{"compound": "isolated slab of 8 cation layers cleaved from bulk α-Al2O3 (corundum, R-3c) along the (01-12) plane", "system": "indexed on a 4.8 × 4.8 × 13.0 Å cell, 2×2 cell, bare, doped with 1 Y for Al per 97 Å² cell, dopants in the second cation layer", "method": "r2SCAN+rVV10", "remark": "not checked against measurements", "mean effective coordination number (ECoN) of Y": 5.6, "mean yttrium bond length ⟨d⟩ [Å]": 2.183, "mean net atomic charge of Y from Bader analysis [e]": 2.17, "average bond vector change in regions remote from the dopants [Å]": 0.01}
{"compound": "a free-standing (-111) film of 6 cation layers cut from monoclinic (P21/c) HfO2", "system": "bare, doped with 1 Y for Hf and 1 interstitial H per 44 Å² cell, dopants in the outermost cation layer", "method": "r2SCAN+rVV10", "remark": "not checked against measurements", "mean effective coordination number (ECoN) of Y": 5.8, "mean yttrium bond length ⟨d⟩ [Å]": 2.272, "mean net atomic charge of Y from Bader analysis [e]": 2.24, "shortest interatomic distance between Y and H [Å]": 3.42, "average bond vector change in regions remote from the dopants [Å]": 0.00}